First-principles data

| Formula | Space group | System | Theory | Remark | Result |
|---|---|---|---|---|---|
| CoTe2 | Pnnm | - | DFT (PBE) | - | density of electronic states g(E) within roughly 0.2 eV on either side of the Fermi level 0.913 states/eV per atom |
| PtNiGe2 | P2_1/c | (010) face, 5.9 Å thin film | DFT (PBE) | - | density of electronic states g(E) within roughly 0.2 eV on either side of the Fermi level 0.387 states/eV per atom |
| AuCu2Al | Pmmm | (110) face, 6.6 Å thin film | DFT (PBEsol) | - | density of electronic states g(E) within roughly 0.2 eV on either side of the Fermi level 0.359 states/eV per atom |
| Co2Pd | P-3m1 | - | DFT-LDA | - | density of electronic states g(E) within roughly 0.2 eV on either side of the Fermi level 0.830 states/eV per atom; average vF 3.921 10⁵ m/s; spin polarization near EF -58.64 %; maximum local spin moment 1.780 μB |
| InSn | Cmme | - | DFT (PBEsol) | - | density of electronic states g(E) within roughly 0.2 eV on either side of the Fermi level 0.468 states/eV per atom; average vF 10.12 10⁵ m/s |
| WMo3 | P4/mmm | (110) face, 6.7 Å thin film | DFT (PBEsol) | - | density of electronic states g(E) within roughly 0.2 eV on either side of the Fermi level 0.983 states/eV per atom |
| AlWRu | P3m1 | (11-20) surface, 5.7 Å film | DFT (PBE) | - | density of electronic states g(E) within roughly 0.2 eV on either side of the Fermi level 0.817 states/eV per atom |
| permingeatite (Cu3SbSe4) | - | (100) face, 8.4 Å thin film | DFT (PBEsol) | - | density of electronic states g(E) within roughly 0.2 eV on either side of the Fermi level 0.684 states/eV per atom |
| Ni3Fe | Pmmn | (100) face, 4.1 Å thin film | DFT (PBE) | - | density of electronic states g(E) within roughly 0.2 eV on either side of the Fermi level 1.293 states/eV per atom; spin polarization near EF -69.10 %; maximum local spin moment 2.968 μB |
| Au | Fm-3m | - | DFT-LDA | - | density of electronic states g(E) within roughly 0.2 eV on either side of the Fermi level 0.279 states/eV per atom; average vF 13.47 10⁵ m/s |
| fluorite-type CoSi2 | - | (111) face, 15.5 Å thin film | DFT (PBE) | - | density of electronic states g(E) within roughly 0.2 eV on either side of the Fermi level 0.472 states/eV per atom |
| TiSTe | P3m1 | 2D sheet, thickness 1 layer | r2SCAN meta-GGA | doubtful | density of electronic states g(E) within roughly 0.2 eV on either side of the Fermi level 0.311 states/eV per atom |